- Yb<sub>2</sub>ZrS<sub>4</sub> (I4/mmm, No. 139): r2SCAN magnetic moment per atom 0.00 μB per atom
- Na<sub>3</sub>TcO<sub>4</sub> (Pmn2<sub>1</sub>, No. 31): r2SCAN magnetic moment per atom 0.00 μB per atom